Computed values

With DFT (r2SCAN), we obtain for HgP in R-3m, no. 166 a volume per atom of 24 Å^3/atom. With DFT (r2SCAN), we obtain for FeCoB2 in Pmc2_1, no. 26 a volume per atom of 8 Å^3/atom.